1. TaN in P-62m, (10-10) surface, 7.5 Å film: GGA-PBEsol average nearest-neighbor distance 2.078 angstrom, separation of the film's two opposite outermost atomic planes 5.591 angstrom, closest atom–atom distance 2.044 angstrom